DFT results

- amorphous InGaZnO4 with 6.9 OH per nm², surface Ga atom (bonded to 3 O, and to N of the adsorbate; 1.1 Å below the adsorbate-free surface's top heavy atom) beside intact adsorbed SiH2(NHtBu)2, coverage 0.43 per nm²: r2SCAN ΔSCF on r2SCAN+rVV10 geometries (remark: its lab check passed, but had no case like this; one small patch, and a learned potential made the glass; the surface is metastable, as it has a lower form; its calibration, in a metal, may not carry over; a bond of the surface opens) binding energy Eb of the gallium 2p3/2 level with respect to the vacuum level of the surface without adsorbates (calibrated to one measured line) 1122.28 eV